Formula	Case	Theory	Remark	Shortest bond length Al-C [Å]	Longest bond length Al-C [Å]	Bond length Al-O (to the surface) [Å]	Height above the adsorbate-free surface's top heavy atom [Å]
amorphous SiO2 after drying, with 1.4 free OH/nm² and exposed, strained Si centers	Al atom (bonded to 3 C, and to O of the surface) of intact adsorbed AlEt3, adsorbed at a surface density of 0.69 × 10¹⁴ per cm²	r2SCAN+rVV10	one small patch, and a learned potential made the glass; the surface is metastable, as it has a lower form; at best metastable, as a reacted form is lower	1.98	1.99	2.05	0.9